r2SCAN0 predicts that In4AgCuAu2Te8 [Amm2] (remark: doubtful: it includes the strain energy of another functional's geometry) has an energy relative to the composition-weighted average of AuCuIn2Te4 and AuAgIn2Te4 in their I-42m forms of 2.689 meV per atom.